Mn2FeZn [F-43m] by MS-B86bl -> density of states N(E) averaged over approximately E<sub>F</sub> ± 0.2 eV 1.154 states/eV per atom, average v<sub>F</sub> 2.466 10⁵ m/s, spin polarization near E<sub>F</sub> -65.62 %, max. atomic spin moment m<sub>s</sub> 3.573 μ_B
LaCuS2 [P3m1], at 1 GPa by PBEsol -> ε(0) 15.3
Al2PSb [Pmc21], at 6 GPa by LDA -> average volume per atom 22.5 A^3/atom
CaCu4P2 [R-3m] by r2SCAN -> mass per unit volume 5.744 g/cm3, average nearest-neighbor distance ⟨d<sub>NN</sub>⟩ 2.423 angstrom, length of lattice vector a 3.993 angstrom, c-axis lattice parameter 22.37 angstrom, average of the 14 shortest interatomic distances from the Ca site 3.099 angstrom
Co2P2SeS [P21] by r2SCAN (remark: doubtful) -> reciprocal of the direction-averaged inverse hole effective mass 0.454 m_e
HfSe2Cl2 [P-1] by r2SCAN+D3(BJ) -> m<sub>e</sub>* 1.04 m_e
Sr<sub>4</sub>N<sub>2</sub>BrI [R-3m, no. 166] by LDA -> average volume per atom 24.1 A^3/atom
AuCaSr<sub>2</sub> [Amm2, no. 38] by HSE06 -> density of states N(E) averaged over approximately E<sub>F</sub> ± 0.2 eV 0.595 states/eV per atom, average v<sub>F</sub> 4.079 10⁵ m/s
WGe<sub>5</sub>C<sub>6</sub> [C222, no. 21], at 12 GPa by PBEsol -> average volume per atom 11.6 A^3/atom
WLi<sub>3</sub>O<sub>3</sub>F<sub>3</sub> [R3, no. 146] by HSE06 -> formation energy per atom -2.64 eV atom⁻¹
Ag<sub>2</sub>SrSiS<sub>3</sub>Se [P1, no. 1] by PBEsol -> calculated minimum direct band gap 0.793 eV
HfGeP [P4/nmm, no. 129] by WC -> density of states N(E) averaged over approximately E<sub>F</sub> ± 0.2 eV 0.325 states/eV per atom